{"compound": "HBr attack on an Al(OH)₂(H₂O)-NH₂ cluster representing AlN with Al–N bond rupture in aqueous medium", "system": "explicit solvation by 3 extra waters, 1 molar etchant in preassociated form, bond from metal to entering group formed first", "method": "r2SCAN-D4/SMD//B3LYP-D4", "remark": "this method missed its lab check; the metal has fewer neighbors than in many solids, so may react far more easily than its film; the metal may hold too few waters; ωB97M-V's barriers on metals are below measured ones", "Gibbs energy barrier at 25 °C (largest rise from the reactants or any minimum reached first) [kJ/mol]": 61.0, "log10 of the Eyring rate per bond in s⁻¹ (25 °C, 1 mol/L of preassociated etchant)": 2.1}
{"compound": "aqueous cleavage of the Si-Si bond of Si(OH)3-SiH2CH3 (a cluster model of carbon-doped silicon) by HF", "system": "3 additional explicit water molecules, 1 M etchant, associative pathway, not the lowest path found", "method": "ωB97M-V/SMD//B3LYP-D4", "remark": "this method missed its lab check", "Gibbs energy barrier at 25 °C (largest rise from the reactants or any minimum reached first) [kJ/mol]": 117.4}